We ran B3LYP-D4/C-PCM with no outer waters on [CoF2(OH)(H2O)3] in water (S = 0 state in an octahedral environment) (remark: a closed shell was kept, though an open one is lower) and found that its bond length from Co to F is 1.850 Å, its bond length from Co to hydroxide is 1.844 Å, its shortest bond length from Co to water is 1.940 Å and its longest bond length from Co to water is 2.004 Å.